| crystal | space group | case | method | computed electronic band gap [eV] |
|---|---|---|---|---|
| HfRh$_{6}$Ga | P4/mmm | - | SCAN | 0.00 |
| Ga$_{2}$SnSi$_{3}$O$_{11}$ | P1 | on the lattice of Al2SnSi3O11 | TASK | 4.10 |
| SnSiO$_{3}$ | P2/c | - | DFT-HSE06 | 3.44 |
| NbSn$_{2}$S$_{2}$Se$_{4}$ | C2/m | - | r2SCAN+rVV10 | 0.00 |